Computed values

When AuCrS2 [R-3m] (at 600 K) is calculated with DFT-r2SCAN, the cubic-to-harmonic force ratio in percent at classical thermal displacements is 24, the 4ph percentage of the scattering rate of heat-carrying modes is 28 and the percent of lattice heat conduction due to interband phonon tunneling is 1.
When Hg3AsSe4I [P6_3mc] (at a temperature of 300 K) is calculated with r2SCAN+rVV10, the cubic-to-harmonic force ratio in percent at classical thermal displacements is 21, the 4ph percentage of the scattering rate of heat-carrying modes is 36 and the percent of lattice heat conduction due to interband phonon tunneling is 23.
We ran DFT-r2SCAN on HfZrC2 [P4/mmm] (at 600 K) and found that its cubic-to-harmonic force ratio in percent at classical thermal displacements is 13, its 4ph percentage of the scattering rate of heat-carrying modes is 9 and its percent of lattice heat conduction due to interband phonon tunneling is 1.
We ran DFT-r2SCAN on NdCrS3 [Pnma] (at 600 K) and found that its cubic-to-harmonic force ratio in percent at classical thermal displacements is 22, its 4ph percentage of the scattering rate of heat-carrying modes is 9 and its percent of lattice heat conduction due to interband phonon tunneling is 10.
We ran r2SCAN+U on NbFe2Ba3O9 [P-3m1] (at a temperature of 300 K) and found that its cubic-to-harmonic force ratio in percent at classical thermal displacements is 17, its 4ph percentage of the scattering rate of heat-carrying modes is 7 and its percent of lattice heat conduction due to interband phonon tunneling is 22.
We ran r2SCAN+rVV10 on TiSe5 [Cmcm] (at a temperature of 600 K) and found that its cubic-to-harmonic force ratio in percent at classical thermal displacements is 25, its 4ph percentage of the scattering rate of heat-carrying modes is 15 and its percent of lattice heat conduction due to interband phonon tunneling is 9.
We ran r2SCAN+rVV10 on CuAu-I-type GaSb0.5As0.5 (at a temperature of 300 K) and found that its cubic-to-harmonic force ratio in percent at classical thermal displacements is 17, its 4ph percentage of the scattering rate of heat-carrying modes is 13 and its percent of lattice heat conduction due to interband phonon tunneling is 0.00.
When MgBaO2 [Cmcm] (at a temperature of 300 K) is calculated with DFT-r2SCAN, the cubic-to-harmonic force ratio in percent at classical thermal displacements is 18, the 4ph percentage of the scattering rate of heat-carrying modes is 14 and the percent of lattice heat conduction due to interband phonon tunneling is 4.
We ran r2SCAN+U on ScCoSr3O6 [R-3c] (at a temperature of 600 K) and found that its cubic-to-harmonic force ratio in percent at classical thermal displacements is 18, its 4ph percentage of the scattering rate of heat-carrying modes is 8 and its percent of lattice heat conduction due to interband phonon tunneling is 14.
When CrMn3O8 [P6_3mc] (at a temperature of 300 K) is calculated with r2SCAN+U, the cubic-to-harmonic force ratio in percent at classical thermal displacements is 12, the 4ph percentage of the scattering rate of heat-carrying modes is 2 and the percent of lattice heat conduction due to interband phonon tunneling is 2.
When FeVP2O8F2 [P-1] (at a temperature of 600 K) is calculated with r2SCAN+U, the cubic-to-harmonic force ratio in percent at classical thermal displacements is 20, the 4ph percentage of the scattering rate of heat-carrying modes is 19 and the percent of lattice heat conduction due to interband phonon tunneling is 23.
When Li4TaN3 [Ibca] (at 300 K) is calculated with DFT-r2SCAN, the cubic-to-harmonic force ratio in percent at classical thermal displacements is 17, the 4ph percentage of the scattering rate of heat-carrying modes is 5 and the percent of lattice heat conduction due to interband phonon tunneling is 9.